compound	symmetry	case	theory	volume [Å³ per atom]
TiTaMo<sub>6</sub>	P4/mmm	uniaxial strain ε = +2% along [100]	PBE	16
Ba<sub>2</sub>RuTaO<sub>6</sub>	P4/mmm	-	PBE	14
beta-InSe	-	-	PBE+D3(BJ)	30
As<sub>2</sub>InB<sub>3</sub>N<sub>6</sub>	P3m1	-	PBE+D3(BJ)	12